hybrid DFT (HSE06) predicts that Nd4Os6O19 (I23) (remark: 4f levels left out) has a theoretical least direct gap of 0.60 eV.
hybrid DFT (HSE06) predicts that NaLiPbCl4 (Imma) has a theoretical least direct gap of 4.77 eV, a theoretical band gap with spin-orbit coupling of 4.06 eV and a theoretical least direct gap with spin-orbit coupling of 4.32 eV.
hybrid DFT (HSE06) gives tetragonal Li₂InGaSe₄ (I4̄, no. 82) a theoretical least direct gap of 2.89 eV and a theoretical band gap with spin-orbit coupling of 2.79 eV.
hybrid DFT (HSE06) predicts that monoclinic Dy₄Te₃S₄ (C2/m, no. 12) (remark: 4f levels left out) has a theoretical least direct gap of 2.09 eV, a theoretical band gap with spin-orbit coupling of 2.01 eV and a theoretical least direct gap with spin-orbit coupling of 2.02 eV.
hybrid DFT (HSE06) gives Cs5LiFe2F12 (R-3m) a theoretical least direct gap of 5.35 eV.
hybrid DFT (HSE06) predicts that orthorhombic NaCrF₆ (Pnma, no. 62) has a theoretical least direct gap of 2.97 eV.
hybrid DFT (HSE06) gives LaAgTe2 (Amm2) a theoretical least direct gap of 1.14 eV, a theoretical band gap with spin-orbit coupling of 0.55 eV and a theoretical least direct gap with spin-orbit coupling of 1.06 eV.
hybrid DFT (HSE06) predicts that trigonal AgZnInF₆ (P3̄1c, no. 163) has a theoretical least direct gap of 3.57 eV and a theoretical band gap with spin-orbit coupling of 3.50 eV.
hybrid DFT (HSE06) gives rhombohedral Tl₂ZnSnF₆ (R3̄, no. 148) a theoretical least direct gap of 3.74 eV, a theoretical band gap with spin-orbit coupling of 3.53 eV and a theoretical least direct gap with spin-orbit coupling of 3.57 eV.
hybrid DFT (HSE06) gives monoclinic KCoCrSe₃ (P2₁/m, no. 11) a theoretical least direct gap of 1.76 eV.
DFT (r2SCAN) predicts that orthorhombic CuCNH₂S₂ (P2₁2₁2₁, no. 19) has a theoretical least direct gap of 1.85 eV.
hybrid DFT (HSE06) predicts that monoclinic AlICl₆ (P2₁, no. 4) has a theoretical least direct gap of 3.46 eV, a theoretical band gap with spin-orbit coupling of 3.30 eV and a theoretical least direct gap with spin-orbit coupling of 3.35 eV.
hybrid DFT (HSE06) gives monoclinic SrB₂O₂(OH)₄ (C2/c, no. 15) a theoretical least direct gap of 7.40 eV and a theoretical band gap with spin-orbit coupling of 7.23 eV.
r²SCAN+U predicts that monoclinic Cu₂NiPaO₆ (C2/c, no. 15) has a theoretical least direct gap of 0.89 eV and a theoretical band gap with spin-orbit coupling of 0.80 eV.
hybrid DFT (HSE06) predicts that ScPaTiO6 (P-31c) has a theoretical least direct gap of 4.41 eV, a theoretical band gap with spin-orbit coupling of 4.30 eV and a theoretical least direct gap with spin-orbit coupling of 4.37 eV.
hybrid DFT (HSE06) predicts that Fr2NaCeF6 (Fm-3m) has a theoretical least direct gap of 4.12 eV.
Measurements on InN (wurtzite, P63mc) find a band gap of 0.69 eV (298 K) and a band gap of 0.7 eV (298 K, approximate). hybrid DFT (HSE06) predicts that B1 InN has a theoretical least direct gap of 1.83 eV and a theoretical band gap with spin-orbit coupling of 0.95 eV.
r²SCAN+U+rVV10 gives tetragonal Cs₂MnICl₆ (I4/mmm, no. 139) a theoretical least direct gap of 0.75 eV and a theoretical band gap with spin-orbit coupling of 0.55 eV.
r²SCAN+rVV10 predicts that orthorhombic Cs₃PaTe₄ (Cmmm, no. 65) has a theoretical least direct gap of 0.95 eV and a theoretical band gap with spin-orbit coupling of 0.54 eV.
hybrid DFT (HSE06) gives tetragonal Fr₂NiO₂ (I4/mmm, no. 139) a theoretical least direct gap of 4.25 eV and a theoretical band gap with spin-orbit coupling of 4.11 eV.
hybrid DFT (HSE06) predicts that monoclinic C₅H₅N₆NaO (P2₁/c, no. 14) has a theoretical least direct gap of 4.54 eV and a theoretical band gap with spin-orbit coupling of 4.54 eV.
hybrid DFT (HSE06) predicts that triclinic C₈H₁₄AgNO₅S (P1̄, no. 2) has a theoretical least direct gap of 4.33 eV and a theoretical band gap with spin-orbit coupling of 4.30 eV.
DFT (r2SCAN) predicts that monoclinic Cd₂RuF₈ (C2/m, no. 12) has a theoretical least direct gap of 0.80 eV.
r²SCAN+rVV10 gives triclinic C₁₃H₁₆N₄O₄S (P1̄, no. 2) a theoretical least direct gap of 1.84 eV.
hybrid DFT (HSE06) gives hexagonal GdErH₂I₄ (P6̄m2, no. 187) (remark: 4f levels left out) a theoretical least direct gap of 3.82 eV.
hybrid DFT (HSE06) predicts that triclinic Li₃Co₃(PO₄)₄ (P1, no. 1) has a theoretical least direct gap of 2.50 eV.
DFT (r2SCAN) gives monoclinic AgScSeS (Cm, no. 8) a theoretical least direct gap of 1.75 eV.
hybrid DFT (HSE06) gives triclinic BaFe₂F₇ (P1̄, no. 2) a theoretical least direct gap of 3.33 eV.
hybrid DFT (HSE06) predicts that monoclinic C₅H₁₁CuNO₇S (P2₁, no. 4) has a theoretical least direct gap of 3.40 eV.
hybrid DFT (HSE06) predicts that BZT (Ba₃ZnTa₂O₉) has a theoretical least direct gap of 5.16 eV, a theoretical band gap with spin-orbit coupling of 4.92 eV and a theoretical least direct gap with spin-orbit coupling of 5.04 eV.
hybrid DFT (HSE06) gives monoclinic Ag₃US₄ (P2/c, no. 13) a theoretical least direct gap of 0.95 eV.
hybrid DFT (HSE06) gives Ga2CrS4 (P-1) a theoretical least direct gap of 0.90 eV.